α-phase Ga2O3 (space group R-3c) with 3.12% of the Ga atoms replaced by Ta (1.3×10²¹ cm⁻³), dopants neutral and periodically arranged, cell fixed at undoped r2SCAN, Wyckoff site symmetry 1, no SOC by TASK on r²SCAN geometries (remark: not checked against measurements; another form is close in energy, and other methods may prefer it; dopant states pin the Fermi level, so the carrier count is an estimate) => Ē_d,maj − EV of the lowest Ta d level in the CB 4.81 eV, low-energy edge of the first majority-spin tantalum d level in the conduction band, referenced to the valence band top 4.80 eV, E_top(lowest majority-spin Ta d, CB) − E_VBM 4.82 eV, degree of filling of the lowest majority-spin tantalum d impurity level in the conduction band 100 %, PDOS weight on Ta of the lowest majority-spin Ta-d conduction-band level 77 %